At the r²SCAN level, CuZn₅Ga (C2/c) shows a calculated band-gap energy of 0.0 eV.
At the r²SCAN level, Zr₄PdC₂ (Cmcm) shows a calculated band-gap energy of 0.0 eV.
According to HSE06, BaLaCuSeS₂ (Cmcm) has a calculated band-gap energy of 2.2 eV.
According to HSE06, AuCl2 (P-1) has a calculated band-gap energy of 1.4 eV.
At the r2SCAN+U level, CrTaF6 (Fm-3m) shows a calculated band-gap energy of 0.2 eV.
At the HSE06 level, LiAl₅S₈ (F4̄3m) shows a calculated band-gap energy of 3.1 eV.
According to HSE06, C17H16O2 (P21) has a calculated band-gap energy of 3.9 eV.
At the r2SCAN+rVV10 level, Cs₃Br₂F (Cmcm) shows a calculated band-gap energy of 4.4 eV.
According to r²SCAN, Nb₃Rh₃Ir₂ (Pmmm) has a calculated band-gap energy of 0.0 eV.
According to HSE06, KCoVS₃ (P2₁/m) has a calculated band-gap energy of 1.2 eV.
According to r²SCAN, CrCu₅Ga₂ (P4/mmm) has a calculated band-gap energy of 0.0 eV.
According to HSE06, Ca₄Cu₅O₁₀ (Cmme) has a calculated band-gap energy of 1.8 eV.
At the r²SCAN level, CaLa₃Ge₂ (Pmc2₁) shows a calculated band-gap energy of 0.0 eV.
According to HSE06, RbAlTe2 (I4/mcm) has a calculated band-gap energy of 2.6 eV.
At the r²SCAN level, Ra₂SrV₂O₈ (R3m) shows a calculated band-gap energy of 4.2 eV.
According to r²SCAN, Co₂Ta₁₁Se₈ (Pnnm) has a calculated band-gap energy of 0.0 eV.
According to r²SCAN, Y₂Sc₂C₂N (C2/m) has a calculated band-gap energy of 0.0 eV.
According to HSE06, Li₂FeO₂ (C2/m) has a calculated band-gap energy of 3.3 eV.
According to r²SCAN, La₆Ag₃Ga (P2₁/m) has a calculated band-gap energy of 0.0 eV.
At the HSE06 level, Au₃In (I4/mmm) shows a calculated band-gap energy of 0.0 eV.
According to HSE06, Ba₈P₃NCl₄ (R3̄m) has a calculated band-gap energy of 1.7 eV.
At the HSE06 level, K₂Sc₂ZrS₆ (C2/m) shows a calculated band-gap energy of 2.5 eV.
According to HSE06, Ag2ReCl6 (R-3) has a calculated band-gap energy of 2.5 eV.
At the r²SCAN level, Sc₂MnC₃ (Pbam) shows a calculated band-gap energy of 0.0 eV.